When the fragmentation of surface-bound SiIOCH(CH2N(CH3)2)(CH3) into SiI and 1-dimethylamino-2-propanolate (dmap) adsorbates on NiSi2(111) with silicon termination (dmap: 1-dimethylamino-2-propoxide) is calculated with harmonic transition-state theory on rev-vdW-DF2 (remark: this method missed its lab check on barriers), the 200 °C forward rate constant, log10(k/s⁻¹) is 10.1, the 300 °C forward rate constant, log10(k/s⁻¹) is 10.6, the 400 °C forward rate constant, log10(k/s⁻¹) is 10.9 and the log10(k_rev/s⁻¹) at 300 °C, per site at unit coverages is 7.2.
When solid Tl(Me)3 (molecular crystal, space group P-1) is calculated with rev-vdW-DF2 (remark: this method missed its lab check on differences between like compounds; probably too high, as the crystal has no thermal expansion or disorder), the sublimation entropy ΔS_sub at 298 K and 1 bar is 183 J/(mol K).
When Cd(C3H4N2)(OH)(H2O)4⁺ (aq) (octahedral, singlet, ligand bound by 1 ring N, protonated at ring N; ligand, in any protonation state: imidazole) is calculated with ωB97M-V/SMD//B3LYP-D4 with no outer waters, the IAO charge on Cd is 1.54 e, the intrinsic atomic orbital charge on the imidazole ligand is 0.13 e, the q_IAO(OH ligand) is -0.82 e, the IAO charge per coordinated H2O (avg.) is 0.04 e and the max q_IAO(H) is 0.425 e.
We ran transition-state theory on rev-vdW-DF2//r2SCAN+rVV10 on the reaction [C4H7O]* + Mo(PhEt)2 → [C4H7O]Mo(PhEt)* + PhEt (Mo(PhEt)2 = bis(ethylbenzene)molybdenum) at a full inhibitor layer of butanal (bound by butanal → C4H7O* + ½ H2; 5.9 per nm²), less one molecule per cell, on bare Mo(110) (1.54 nm² cell, gas at 10 Pa) (remark: not checked against measurements; from a constrained structure, not a true saddle; the true top may be higher; with estimated vibrations) and found that its log10 of the net rate per site in s⁻¹ at 150 °C, for this reaction in the absence of competing ones is -33.9, its log10 of the net rate per site in s⁻¹ at 250 °C, for this reaction in the absence of competing ones is -27.9 and its log10 of the net rate per site in s⁻¹ at 350 °C, for this reaction in the absence of competing ones is -23.7.